Rb2Tl2Al3F13 in P2/m was studied in r²SCAN+rVV10, where its shear elastic modulus equals 15.5 GPa and its elastic modulus (E) equals 40.1 GPa.